First-principles data

According to PBEsol, the point defect V(O)^{×} in K2TaSnO6 [Fm-3m] (30-site supercell) has a mean outward relaxation of the nearest neighbours around the defect of 0.233 Å and a maximum host-atom displacement of 0.252 Å.
According to r2SCAN, the point defect V(Pt)^{×} (next to 1 Ge, 4 Pt and 5 Si) in Pt7PdGe3Si5 [Pm] (32-site supercell) has a mean outward relaxation of the nearest neighbours around the defect of -0.096 Å and a maximum host-atom displacement of 0.289 Å.